Formula; System; Functional; Remark; Result
Si(100)-(2×1), with one H on each dimer atom; etch step (*Si)2(*SiH)SiBr + HF(g) → (*Si)2SiBrF + *SiH2 (HF breaking the Si-Si dimer bond), 1.18 nm² cell; r2SCAN+rVV10; its k-points omit Γ, so the gap may be too wide; "E_HOMO (slab, before reaction, vs. vacuum) -5.45 eV; vacuum-aligned LUMO level of the starting slab -3.78 eV"
amorphous SiO2 with 4.1 OH per nm²; etch step (*O)3SiF + H2O(g) + H2O(g) → (*O)2SiF(OH) + *OH + H2O(g) (H2O breaking the Si-O back bond, with a second H2O as the proton's relay), at the Si that starts bonded to F at 1.58, O at 1.60, O at 1.61 and O at 1.63 Å, whose 1.61 Å bond breaks, 1.45 nm² cell; r2SCAN+rVV10; "one patch of a glass that a learned potential made; one site of one small amorphous model; other bonds change too; the reference surface relaxed to a lower form; the surface is metastable, as it has a lower form"; "E_HOMO of the reacted slab (E_vac = 0, any gas product removed) -8.05 eV; E_LUMO − E_vac of the slab (after the step, any gaseous product desorbed) -1.68 eV; post-reaction outward dipole of the simulation cell minus that of the pre-reaction surface (any gas-phase product excluded) 0.28 e Å"